{"formula": "tetragonal Hf1 O4 Si1", "sg": "I4₁/amd", "case": "complex formed by Ti at the Hf position and a H interstitial defect (Ti_Hf–Hᵢ), charge 0, C1 symmetry, atom: the defect's H, with 1 O as neighbours", "xc": "r²SCAN", "H···A distance (A = nearest acceptor faced by O–H, here O) [Å]": 2.05, "O···O separation in the O–H···O contact with the nearest acceptor that the bond faces [Å]": 2.99, "donor–hydrogen–acceptor angle for O–H and the nearest acceptor it faces (O) [°]": 158}
{"formula": "ZrSiO4", "sg": "I41/amd", "case": "vacancy of Si next to interstitial H, charge -3, C1 but nearly Cs symmetry, atom: the defect's H, with 1 O as neighbours", "xc": "r²SCAN", "H···A distance (A = nearest acceptor faced by O–H, here O) [Å]": 2.03, "O···O separation in the O–H···O contact with the nearest acceptor that the bond faces [Å]": 2.89, "donor–hydrogen–acceptor angle for O–H and the nearest acceptor it faces (O) [°]": 144}